{"compound": "orthorhombic FePt3", "space_group": "No. 65", "method": "r2SCAN", "Bader volume averaged over Fe sites [Å^3]": 10.2, "Bader volume averaged over Pt sites [Å^3]": 16.2}
{"compound": "Mg12RhCu6", "space_group": "Im-3", "method": "r2SCAN", "Bader volume averaged over Mg sites [Å^3]": 7.4, "Bader volume averaged over Rh sites [Å^3]": 62.5, "Bader volume averaged over Cu sites [Å^3]": 29.8}
{"compound": "monoclinic AuBi2Sr2", "space_group": "No. 12", "method": "r2SCAN+rVV10", "Bader volume averaged over Sr sites [Å^3]": 21.2, "Bader volume averaged over Au sites [Å^3]": 31.2, "Bader volume averaged over Bi sites [Å^3]": 42.1}
{"compound": "monoclinic C6H10Br2N2", "space_group": "No. 14", "method": "r2SCAN+rVV10", "Bader volume averaged over C sites [Å^3]": 11.1, "Bader volume averaged over H sites [Å^3]": 4.3, "Bader volume averaged over N sites [Å^3]": 13.2, "Bader volume averaged over Br sites [Å^3]": 42.1}
{"compound": "trigonal Br6Mn2Tl", "space_group": "No. 162", "method": "r2SCAN+U+rVV10", "Bader volume averaged over Tl sites [Å^3]": 26.6, "Bader volume averaged over Mn sites [Å^3]": 12.2, "Bader volume averaged over Br sites [Å^3]": 35.7}
{"compound": "orthorhombic F7RhZn", "space_group": "No. 74", "method": "r2SCAN", "Bader volume averaged over Zn sites [Å^3]": 8.5, "Bader volume averaged over Rh sites [Å^3]": 9.6, "Bader volume averaged over F sites [Å^3]": 14.6}
{"compound": "Tl2CdMnF6", "space_group": "Fm-3m", "method": "r2SCAN+U", "Bader volume averaged over Tl sites [Å^3]": 27.1, "Bader volume averaged over Cd sites [Å^3]": 13.6, "Bader volume averaged over Mn sites [Å^3]": 9.5, "Bader volume averaged over F sites [Å^3]": 14.0}
{"compound": "ScMgAl", "space_group": "P63/mmc", "method": "r2SCAN", "Bader volume averaged over Sc sites [Å^3]": 13.7, "Bader volume averaged over Mg sites [Å^3]": 7.2, "Bader volume averaged over Al sites [Å^3]": 39.2}
{"compound": "monoclinic sodium aluminum tetrafluoride", "space_group": "No. 14", "method": "r2SCAN", "Bader volume averaged over Na sites [Å^3]": 8.4, "Bader volume averaged over Al sites [Å^3]": 3.0, "Bader volume averaged over F sites [Å^3]": 14.2}
{"compound": "orthorhombic LaPtRhY", "space_group": "No. 38", "method": "r2SCAN", "Bader volume averaged over La sites [Å^3]": 21.2, "Bader volume averaged over Y sites [Å^3]": 15.9, "Bader volume averaged over Rh sites [Å^3]": 26.6, "Bader volume averaged over Pt sites [Å^3]": 28.2}
{"compound": "Ca2Pd3PtSn4", "space_group": "P-4m2", "method": "r2SCAN", "Bader volume averaged over Ca sites [Å^3]": 15.2, "Bader volume averaged over Pd sites [Å^3]": 24.2, "Bader volume averaged over Pt sites [Å^3]": 26.4, "Bader volume averaged over Sn sites [Å^3]": 23.4}
{"compound": "monoclinic Rh2Sn5", "space_group": "No. 15", "method": "r2SCAN", "Bader volume averaged over Rh sites [Å^3]": 20.5, "Bader volume averaged over Sn sites [Å^3]": 22.0}
{"compound": "hexagonal PSi3Zr5", "space_group": "No. 193", "method": "r2SCAN", "Bader volume averaged over Zr sites [Å^3]": 14.9, "Bader volume averaged over Si sites [Å^3]": 23.8, "Bader volume averaged over P sites [Å^3]": 18.9}
{"compound": "Mg2NiIr3Si4", "space_group": "P-4m2", "method": "r2SCAN", "Bader volume averaged over Mg sites [Å^3]": 6.1, "Bader volume averaged over Ni sites [Å^3]": 13.1, "Bader volume averaged over Ir sites [Å^3]": 27.4, "Bader volume averaged over Si sites [Å^3]": 10.9}
{"compound": "tetragonal AgCaSn2Zn", "space_group": "No. 119", "method": "r2SCAN", "Bader volume averaged over Ca sites [Å^3]": 16.1, "Bader volume averaged over Ag sites [Å^3]": 23.6, "Bader volume averaged over Zn sites [Å^3]": 18.7, "Bader volume averaged over Sn sites [Å^3]": 30.9}
{"compound": "tetragonal Th4CmO10", "space_group": "No. 139", "method": "r2SCAN", "Bader volume averaged over Th sites [Å^3]": 17.0, "average Bader volume of Cm [Å^3]": 15.4, "Bader volume averaged over O sites [Å^3]": 13.2}